half-Heusler TiPtGe (F-43m), -1.6% biaxial strain in the (001) plane / RS-DDH / calculated smallest direct gap 2.157 eV
HfO2 (P42/nmc), +2% uniaxial strain along [110], other dimensions held / TASK / calculated band gap 5.80 eV [experiment: unstrained HfO2 (phase not stated): band gap = 5.78 eV]
Ti3Ir2CoAl3 (P-62m) / PBEsol+DMFT / largest lasting moment of a d shell in the paramagnet 0.327 μB / largest instantaneous moment of a d shell 1.576 μB / mass enhancement of the quasiparticles 1.447
Mn4 Ta1 Zr1 (F-43m) / r²SCAN (remark: doubtful) / volume 14.2 Å³ per atom
TiCu2Al (P63/mmc) / SevenNet-0 (machine-learned potential) / energy of formation -0.28 eV per atom
Rh3 Sb1 (I4/mmm) / HSE (remark: without LO-TO splitting) / top optical phonon 229 cm⁻¹
Li2 Pd1 Sb1 (F-43m) / r²SCAN / volume 16.0 Å³ per atom
Ti3Mg2 (R-3m), -2.4% biaxial strain in the (0001) plane, other dimensions held / r²SCAN / mean distance to the nearest neighbour 2.838 Å / shortest distance from Ti to its first shell of neighbours 2.829 Å / longest distance from Ti to its first shell of neighbours 2.955 Å
Hf2 Ir1 Ni3 (R-3m) / r²SCAN / density 14.08 g/cm³ / mean distance to the nearest neighbour 2.585 Å / lattice constant a 4.846 Å / lattice constant c 12.62 Å / mean distance from the Hf site to its 16 nearest neighbours 2.935 Å
Cr1 Mo2 V2 (I4mm) / HSE / calculated band gap 0.00 eV
Cl6 Ga1 Pb1 Tl1 (P3) / MGGAC / mean electron mass 0.79 electron masses
In2GaAl2P5 (I-4m2), +1.5% shear strain between [110] and [001] / HSE / calculated smallest direct gap 2.212 eV
As5 Ga1 Y4 (Imm2) / r²SCAN / lowest optical phonon at the zone centre (negative if imaginary) 28.46 cm⁻¹
Be1 Te3 Zn2 (P3m1) / rev-vdW-DF2 / volume 26.8 Å³ per atom
Cs1 F6 Tc1 (Fm-3m) / AM05 (remark: without LO-TO splitting) / top optical phonon 652 cm⁻¹
Mg1 Y1 Zn4 (P6/mmm) / AM05 / calculated band gap 0.00 eV
SrMgOTe (P63mc) / HISS / elastic constant C13 31.10 GPa / elastic constant C33 75.25 GPa / elastic constant C44 27.99 GPa / Poisson's ratio (Hill average) 0.276 / longitudinal speed of sound in a polycrystal 4.398 km/s / transverse speed of sound in a polycrystal 2.445 km/s
pyrite-type GeN2 / r²SCAN / lowest optical phonon at the zone centre (negative if imaginary) 226.9 cm⁻¹ / mean electronic relative permittivity 6.699 / long-wavelength refractive index (mean over directions) 2.588 / birefringence (extraordinary less ordinary index) 0.000
Si1 Zr2 (I4/mcm), -0.8% biaxial strain in the (001) plane / HSE / lowest optical phonon at the zone centre (negative if imaginary) 153.4 cm⁻¹
Au1 Cu1 Ru1 V1 (Pmmm) / WC / net moment 0.25 μB per atom
Ca2Hf3O8 (C2/m), +2.25% shear strain between [100] and [010] / GGA-PBEsol / lowest optical phonon at the zone centre (negative if imaginary) 86.26 cm⁻¹ / mean electronic relative permittivity 3.904 / long-wavelength refractive index (mean over directions) 1.976
Ge1 Ru4 Si3 Sr2 (Amm2), at 7.5 GPa / MACE-MPA-0 (machine-learned potential) / lowest optical phonon at the zone centre (negative if imaginary) 107.5 cm⁻¹
TaWCSe2 (P3m1) / DFT-LDA / density of states within about 0.2 eV of the Fermi level 0.323 states/eV per atom
Ag1 Au2 Y1 (P4/mmm) / PET-OMAD-S (machine-learned potential) / elastic constant C44 30.41 GPa / Poisson's ratio (Hill average) 0.398 / longitudinal speed of sound in a polycrystal 3.207 km/s / transverse speed of sound in a polycrystal 1.318 km/s / elastic Debye temperature 164.7 K